First-principles data

* adsorbate-free Cu(100) surface, ordered monolayer of the thiol C10H5F17S (R-SH → RS* + ½ H2, R = 1H,1H,2H,2H-perfluorodecyl), 3.16 × 10¹⁴ molecules/cm², 1 per cell: rev-vdW-DF2 (remark: not checked against measurements) work function of the uncoated surface 4.81 eV